First-principles data

crystal; case; theory; remark; log10 of the rate constant of crossing the barrier in s⁻¹ (from the adsorbed state, 300 °C); log10 of the rate constant of crossing the barrier in s⁻¹ (from the adsorbed state, 400 °C)
α-cristobalite SiO2(101) surface with 4.9 single silanol groups/nm²; "reaction Ge-O-H* + TiCl4 → Ge-O-TiCl3* + HCl (next cycle's ligand exchange; following O-H* + GeCl4 → O-GeCl3* + HCl and then O-GeCl3* + H2O → O-GeCl2(OH)* + HCl and then O-GeCl2(OH)* + H2O → O-GeCl(OH)2* + HCl and then O-GeCl(OH)2* + H2O → O-Ge(OH)3* + HCl; the grafted Ge is bonded to one O of the surface), simulation cell of area 1.63 nm²"; transition-state theory on HSE06-D3(BJ)//r²SCAN+rVV10 with a CCSD(T) cluster correction; r2SCAN+rVV10 missed its lab check on barriers; 6.9; 7.9